Off-center B on Pt's site in PtSi in Pnma was studied in r2SCAN + defect scattering theory (remark: not checked against measurements; the crystal distorts easily, so it may depend on the cell; a host atom left its site as it relaxed), where its Tr(Δρ$_0$)/(3c) (c → 0) equals 48.7 μΩ cm per at.%. Within PBEsol + transition-state theory with r2SCAN vibrations, an adsorbed Si atom on Si-terminated LaSi$_2$(101) (ThSi$_2$ structure) (terminating atoms displaced, lowest energy found at the periodicity of the truncated bulk) (remark: the same calculation in r2SCAN missed its lab check on pure metals' adatoms; a lower path may exist) is found to have a log10 of the surface-defect hopping diffusivity in cm²/s at 300 °C, transverse to [010] of -9.1, a base-10 logarithm of the surface mass-transport coefficient δD in cm³ s⁻¹ across [010] at 100 °C, stoichiometric material of -26.0, a base-10 logarithm of the surface mass-transport coefficient δD in cm³ s⁻¹ across [010] at 300 °C, stoichiometric material of -20.0 and a base-10 logarithm of the surface mass-transport coefficient δD in cm³ s⁻¹ across [010] at 400 °C, stoichiometric material of -18.4. Within r2SCAN-D4//ωB97X-D3(BJ), the MoSF + F⁺ + 2e⁻ channel in the electron ionization of gas-phase MoSF$_2$ (remark: not checked against measurements) is found to have a thermochemical threshold at 0 K of 22.94 eV. Within ωB97X-D3(BJ), gaseous HfEt (name: ethylhafnium) is found to have a Hirshfeld charge q(Hf) of 0.20 e, a net Hirshfeld charge on the Et ligand of -0.20 e, a Hirshfeld spin density on Hf of 0.98 and a Hirshfeld spin population summed over the atoms of the ethyl ligand of 0.02. The ligand transfer F* + SiHCl(CH3)2 → Cl* + SiHF(CH3)2, which hands Cl to a top Zr atom (originally bonded to 6 F) on (100) crystal plane of beta-phase ZrF$_4$, as a surface (cell area 1.54 nm²) was studied in r2SCAN+rVV10, where its Cl-Zr separation at the saddle point (bond formed in the reaction) equals 2.50 Å, its Si-F separation at the saddle point (bond formed in the reaction) equals 2.04 Å, its silicon-chlorine distance in the transition-state geometry, for the bond that breaks equals 2.53 Å, its fluorine-zirconium distance in the transition-state geometry, for the bond that breaks equals 2.06 Å and its lower bound on the imaginary frequency of the first-order saddle point equals 207 cm^-1. Within PBEsol on HSE06 geometries, a defect pair of zinc on the gallium site and zinc on the gallium site in InGaZnO$_4$ in P2/m (Ga and Zn ordered in rows, charge 0, spin 1, about C2h symmetry, nucleus: Ga with 5 O at 1.86 to 2.20 Å, 3.8 Å from the atom with the most spin, mean of 4 alike) (remark: a mean over unlike nuclei or directions; not a gapped ground state in this method) is found to have a ⁶⁹Ga quadrupole coupling constant of 12.0 MHz and a local spin population from Voronoi analysis of 0.000 electrons. Within r2SCAN ΔSCF on r2SCAN+rVV10 geometries, a Cl atom (in Cl3Si; bonded to Si; one of 3 alike) of reacted SiCl4 (split into Cl3Si (on As) and Cl (on Ga)) on clean GaAs(110) (areal coverage of 0.74 per square nanometer) (remark: not checked against measurements; other products may be lower) is found to have a chemical shift ΔE$_b$ of the chlorine 2p3/2 binding energy relative to chlorine bonded to silicon in SiCl$_4$ vapour of -1.70 eV, a Cl 2p3/2 XPS shift due to initial-state effects, relative to Si-bound Cl in SiCl$_4$ vapor of 0.32 eV and a final-state component ΔE$_{final}$ of the Cl 2p3/2 shift from Cl bonded to Si in SiCl$_4$ gas of -2.02 eV. The reaction O-H* + Hf(NMe2)4 → O-Hf(NMe2)3* + HNMe2 (Hf(NMe2)4 = tetrakis(dimethylamido)hafnium) at a full inhibitor layer of methanesulfonic acid (bound by MeSO3H + OH* → CH3SO3* + H2O; 3.4 per nm²), less one molecule per cell, on amorphous SiO2 with 4.1 OH per nm² (1.45 nm² cell, gas at 10 Pa) was studied in transition-state theory on HSE06-D3(BJ)//r2SCAN+rVV10 (remark: not checked against measurements; an unconfirmed saddle; one patch of a glass that a learned potential made; the slab has a lower form; with estimated vibrations), where its lg(r$_{net}$ / s⁻¹) per site, competing pathways excluded, T = 150 °C equals 1.4, its lg(r$_{net}$ / s⁻¹) per site, competing pathways excluded, T = 250 °C equals 0.0 and its lg(r$_{net}$ / s⁻¹) per site, competing pathways excluded, T = 350 °C equals -0.9.